DFT results

## BN in #216, nitrogen vacancy (VN), net spin 1 μB at charge 0 and 0 μB at charge -1
HISS results
remark: a lower electronic state was found; such values missed their lab check
relaxation energy (charge 0, from the geometry of charge -1): 1.90 eV
Huang Rhys factor (charge 0, from the geometry of charge -1): 25
effective phonon energy (charge 0, along the 0/-1 configuration coordinate): 74 meV
relaxation energy (charge -1, from the geometry of charge 0): 1.48 eV
Huang Rhys factor (charge -1, from the geometry of charge 0): 19
effective phonon energy (charge -1, along the 0/-1 configuration coordinate): 72 meV

## bixbyite In₂O₃ in #206, oxygen-hydrogen pair (Oᵢ–Hᵢ), net spin 1 μB at charge +2 and 0 μB at charge +1, in a metastable form at charge +1
DD-r2SCAN results
remark: the pair isn't bound at some charges; such values missed their lab check
relaxation energy (charge +2, from the geometry of charge +1): 1.23 eV
Huang Rhys factor (charge +2, from the geometry of charge +1): 33
effective phonon energy (charge +2, along the +2/+1 configuration coordinate): 34 meV
relaxation energy (charge +1, from the geometry of charge +2): 1.59 eV
Huang Rhys factor (charge +1, from the geometry of charge +2): 37
effective phonon energy (charge +1, along the +2/+1 configuration coordinate): 40 meV

## ordered Hf₀.₅Zr₀.₅O₂ in #7, hydrogen-fluorine pair (Hᵢ–F_O), on the O site with 1 Hf + 2 Zr neighbours at a mean 2.11 Å, net spin 0 μB at charge 0 and 1 μB at charge -1
HSE06 results
remark: one charge is never the lowest (negative U); such values missed their lab check
relaxation energy (charge 0, from the geometry of charge -1): 0.90 eV
Huang Rhys factor (charge 0, from the geometry of charge -1): 28
effective phonon energy (charge 0, along the 0/-1 configuration coordinate): 25 meV
effective phonon energy (charge -1, along the 0/-1 configuration coordinate): 25 meV

## wurtzite AlN in P63mc, W on Al's site, net spin 3 μB at charge 0 and 4 μB at charge -1
r2SCAN results
remark: the spin is unsure; such values missed their lab check
relaxation energy (charge 0, from the geometry of charge -1): 0.94 eV
Huang Rhys factor (charge 0, from the geometry of charge -1): 29
effective phonon energy (charge 0, along the 0/-1 configuration coordinate): 27 meV
relaxation energy (charge -1, from the geometry of charge 0): 0.70 eV
Huang Rhys factor (charge -1, from the geometry of charge 0): 23
effective phonon energy (charge -1, along the 0/-1 configuration coordinate): 24 meV

## corundum (Al₂O₃), platinum on the aluminum site (PtAl), net spin 1 μB at charge 0 and 2 μB at charge -1
r2SCAN results
remark: such values missed their lab check
relaxation energy (charge 0, from the geometry of charge -1): 1.52 eV
Huang Rhys factor (charge 0, from the geometry of charge -1): 28
effective phonon energy (charge 0, along the 0/-1 configuration coordinate): 47 meV
relaxation energy (charge -1, from the geometry of charge 0): 1.64 eV
Huang Rhys factor (charge -1, from the geometry of charge 0): 32
effective phonon energy (charge -1, along the 0/-1 configuration coordinate): 43 meV

## wurtzite ZnO, phosphorus on the oxygen site (PO), net spin 1 μB at charge +2 and 0 μB at charge +1
DD-r2SCAN results
remark: one charge is never the lowest (negative U); such values missed their lab check
relaxation energy (charge +2, from the geometry of charge +1): 0.94 eV
Huang Rhys factor (charge +2, from the geometry of charge +1): 51
effective phonon energy (charge +2, along the +2/+1 configuration coordinate): 15 meV
relaxation energy (charge +1, from the geometry of charge +2): 0.92 eV
Huang Rhys factor (charge +1, from the geometry of charge +2): 50
effective phonon energy (charge +1, along the +2/+1 configuration coordinate): 15 meV

## zinc-blende Si₀.₅Ge₀.₅, oxygen-hydrogen pair (Oᵢ–Hᵢ), an ordered alloy, net spin 0 μB at charge +1 and 1 μB at charge 0, in a metastable form at charge 0
HISS results
remark: one charge is never the lowest (negative U); one charge would lose its carrier to a band; depends on the cell's size; such values missed their lab check
relaxation energy (charge +1, from the geometry of charge 0): 0.02 eV
Huang Rhys factor (charge +1, from the geometry of charge 0): 1.0
effective phonon energy (charge +1, along the +1/0 configuration coordinate): 19 meV
relaxation energy (charge 0, from the geometry of charge +1): 0.01 eV
Huang Rhys factor (charge 0, from the geometry of charge +1): 0.88
effective phonon energy (charge 0, along the +1/0 configuration coordinate): 15 meV

## alpha-quartz SiO₂, hydrogen-tin pair (Hᵢ–Sn_Si), net spin 0 μB at charge +1 and 1 μB at charge 0
DD-r2SCAN results
remark: such values missed their lab check
relaxation energy (charge +1, from the geometry of charge 0): 2.38 eV
relaxation energy (charge 0, from the geometry of charge +1): 2.23 eV

## diamond cubic Si, tin-indium pair (SnSi–InSi), net spin 1 μB at charge 0 and 0 μB at charge -1
DD-r2SCAN results
remark: the pair isn't bound at some charges; such values missed their lab check
relaxation energy (charge 0, from the geometry of charge -1): 0.12 eV
Huang Rhys factor (charge 0, from the geometry of charge -1): 5.5
effective phonon energy (charge 0, along the 0/-1 configuration coordinate): 22 meV
relaxation energy (charge -1, from the geometry of charge 0): 0.14 eV
Huang Rhys factor (charge -1, from the geometry of charge 0): 5.7
effective phonon energy (charge -1, along the 0/-1 configuration coordinate): 25 meV

## rutile TiO₂ in #136, oxygen vacancy (VO), net spin 1 μB at charge +1 and 2 μB at charge 0
DD-r2SCAN results
remark: depends on the cell's size; such values missed their lab check
relaxation energy (charge +1, from the geometry of charge 0): 0.83 eV
Huang Rhys factor (charge +1, from the geometry of charge 0): 18
effective phonon energy (charge +1, along the +1/0 configuration coordinate): 38 meV
effective phonon energy (charge 0, along the +1/0 configuration coordinate): 32 meV

## monoclinic HfO₂ in #14, tungsten interstitial (Wᵢ), net spin 0 μB at charge 0 and 1 μB at charge -1
HISS results
remark: the spin is unsure; a lower electronic state was found; from an extrapolated curve; such values missed their lab check
relaxation energy (charge -1, from the geometry of charge 0): 1.69 eV
Huang Rhys factor (charge -1, from the geometry of charge 0): 64

## 4H-SiC, vacancy-titanium pair (VSi–TiSi), on the hexagonal site of Si and the quasi-cubic site of Si, net spin 2 μB at charge -2 and 1 μB at charge -3
HSE06 results
remark: such values missed their lab check
relaxation energy (charge -2, from the geometry of charge -3): 0.38 eV
Huang Rhys factor (charge -2, from the geometry of charge -3): 6.9
effective phonon energy (charge -2, along the -2/-3 configuration coordinate): 48 meV
relaxation energy (charge -3, from the geometry of charge -2): 0.37 eV
Huang Rhys factor (charge -3, from the geometry of charge -2): 6.5
effective phonon energy (charge -3, along the -2/-3 configuration coordinate): 48 meV